{"formula": "H-terminated Ge(110) (one H per surface Ge atom)", "case": "etch step (*Ge)(*GeH)2GeF + HF(g) + HF(g) → (*GeH)2GeF2 + *GeH + HF(g) (HF breaking the Ge-Ge back bond, with a second HF as the proton's relay), simulation cell of 1.36 nm²", "xc": "rev-vdW-DF2//r²SCAN+rVV10", "remark": "r2SCAN+rVV10 missed its lab check on barriers; the relay never takes the proton", "activation energy from the adsorbed state [eV]": 1.74, "relative TS energy (separated reactants = 0) [eV]": 0.87, "reverse activation barrier with respect to the adsorbed final state [eV]": 1.24}
{"formula": "α-cristobalite SiO2(101) with 4.9 single silanols per nm²", "case": "reaction O-InMe2* + H2O2 → O-InMe(OMe)* + H2O (oxidant's insertion; following O-H* + InMe3 → O-InMe2* + CH4; the grafted In is bonded to one O and one OH of the surface), 1.63 nm² cell", "xc": "RPBE//r²SCAN+rVV10", "remark": "not checked against measurements; a higher saddle may lie on the way; other bonds change too", "activation energy from the adsorbed state [eV]": 0.93, "relative energy of the TS (separated reactants = 0) [eV]": 0.60, "reverse reaction barrier, measured from an intermediate [eV]": 4.16}
{"formula": "Si(111), with one Br on each top Si atom", "case": "etch step (*Si)3SiBr + HF(g) → (*Si)2SiBrF + *SiH (HF breaking the Si-Si back bond), 1.15 nm² cell", "xc": "HSE06-D3(BJ)//r²SCAN+rVV10", "remark": "r2SCAN+rVV10 missed its lab check on barriers; a higher saddle may lie on the way; other bonds change too", "activation energy from the adsorbed state [eV]": 2.83, "relative TS energy (separated reactants = 0) [eV]": 2.67}
{"formula": "NH2/NH-terminated β-Si3N4(10-10) (4.5 NH2/nm², 4.5 NH/nm²)", "case": "etch step (*N)3Si(NH2) + HCl(g) → (*N)2SiCl(NH2) + *NH (HCl breaking the Si-N back bond), simulation cell of 1.32 nm²", "xc": "r²SCAN+rVV10", "remark": "this method missed its lab check on barriers; a higher saddle may lie on the way; a proton is already shared or passed in the adsorbed state; the saddle covers only a later part of the step", "activation energy from the adsorbed state [eV]": 2.25}
{"formula": "bare bixbyite In2O3(111)", "case": "ligand transfer O* + TaF5 → O-TaF4* + F*, which hands F to a top In atom (originally bonded to 5 O), 1.78 nm² cell", "xc": "ωB97M-V//r²SCAN+rVV10", "remark": "not checked against measurements; a higher saddle may lie on the way; the barrier may be largely the molecule's release from another site; the ligand ends on another atom", "activation energy from the adsorbed state [eV]": 1.23, "transition-state energy vs. reactants at infinite separation [eV]": -1.75, "Eb,rev [eV]": 0.59, "overall barrier (largest rise from any state to a later one) [eV]": 1.23}